Computed values

When Sr4Zn2Ge (#62) is calculated with r2SCAN, the bulk modulus is 29 GPa.
We ran r2SCAN on BaPbIn2Ge8N14 (#8) and found that its calculated least direct gap is 1.95 eV.